Q: What does r²SCAN+rVV10 give for AuCrTe4 (P2/m)?
A: The density is 7.59 g/cm³, the energy above competing phases is -23 meV/atom, the cohesive energy is 3.18 eV/atom and the states at Fermi level is 0.07 per eV per atom.

Q: What does r2SCAN give for tetragonal Pd3Zn (P4/mmm)?
A: The formation energy is -0.3 eV per atom.